Calculated properties

With r²SCAN+rVV10, we obtain for the (1 1 1) surface of Pt2B (Cmcm, No. 63) a surface energy of 1.72 J/m2.
With DFT (r2SCAN), we obtain for the (21-34) surface of Ti7WRu6 (R-3) a surface energy of 2.99 J/m2.
Calculations on the (1 0 0) surface of Ta2Co2GaSb (P-4m2, No. 115) (NM calculation) with r²SCAN+rVV10 yield a surface energy of 2.79 J/m2.
Calculations on the (1 0 1) surface of Cd16Be3PdS20 (I-4, No. 82) with DFT (r2SCAN) (remark: may be polar) yield a surface energy of 0.62 J/m2.
With DFT (r2SCAN), we obtain for the (2 1 0) surface of pyrite-type IrO2 a surface energy of 2.21 J/m2.
With r²SCAN+rVV10, we obtain for the (0 0 1) surface of LiInHfZrS6 (C2, No. 5) (remark: may be polar) a surface energy of 0.45 J/m2.
With DFT (r2SCAN), we obtain for the (1 -2 0) surface of Ag13Zn2 (P-1, No. 2) a surface energy of 0.97 J/m2.
Calculations on the (001) surface of TiNb5Ge6Sb5Te (P4mm) with DFT (r2SCAN) yield a surface energy of 0.39 J/m2.
Calculations on the (0 2 1) surface of Pt2BP7F24 (Pm, No. 6) with r²SCAN+rVV10 yield a surface energy of 0.10 J/m2.
With r²SCAN+rVV10, we obtain for the (1 1 0) surface of CuAl3PN5 (P-421m, No. 113) a surface energy of 2.59 J/m2.
With DFT (r2SCAN), we obtain for the (3 1 -1) surface of ScTiNiSi2 (C2/m, No. 12) (NM calculation) a surface energy of 1.82 J/m2.
With r²SCAN+U+rVV10, we obtain for the (1 0 1) surface of LaCuO2 (P21/m, No. 11) (remark: perhaps lowered by a distortion) a surface energy of 0.36 J/m2.